DFT results

With r²SCAN, we obtain for cubic SiC$_{2}$N$_{4}$ (space group Pn$\bar{3}$m) (biaxially strained by +3% in the (001) plane) an E(ε) − E(0) of -0.957 meV per atom and a direction-averaged in-plane stress σ$_{ip}$ (positive for tension) of -0.353 GPa. Calculations on tetragonal Sc$_{6}$In$_{2}$ON (space group P4/mmm) with SevenNet-0 (machine-learned potential) (remark: without LO-TO splitting) yield a maximum zone-center phonon frequency (no LO-TO splitting) of 455 cm-1. Calculations on orthorhombic AuNa$_{2}$AsS$_{4}$ (space group Pmn2$_{1}$) with mBJ yield a hole conductivity effective mass (directional harmonic mean) of 1.415 m0. With vdW-DF-C09, we obtain for LiCdCl3 (space group Cmc21) a hole conductivity effective mass (directional harmonic mean) of 1.259 m0. With GGA-PBEsol, we obtain for rhombohedral FrK$_{2}$Au$_{3}$Sb$_{2}$ (space group R$\bar{3}$m) a ΔE$_{f}$ of -0.4 eV atom⁻¹. Calculations on cubic CoCu$_{3}$ (space group Pm$\bar{3}$m) (magnetic configuration: parallel) with r²SCAN (remark: doubtful) yield a volume per atom of 12 Å³ per atom. With GGA-PBEsol, we obtain for orthorhombic Fe$_{2}$Ni (space group Immm) ((010)-plane biaxial strain: +2%, cell clamped out of plane) a magnetic moment of 2.0 μ_B/atom. Calculations on orthorhombic TiCu$_{2}$ (space group Cmcm) (ε_[001] = +1.5%, uniaxial) with HSE yield a volume per atom of 13 Å³ per atom.